Calculated properties

Task: estimate the GGA-PBEsol result for ZnCs2Cl5 [P4/mmm, tetragonal].
Answer: highest Gamma-point phonon wavenumber of the calculated cell 243.9 cm⁻¹